compound & space group & case & theory & calculated smallest valence-to-conduction band gap at the same k-point [eV] \\
\hline
orthorhombic C₂Cl₄N₃P & Cmcm & +1.5% (010) biaxial strain, out-of-plane dimension fixed & r2SCAN+D4 & 4.024 \\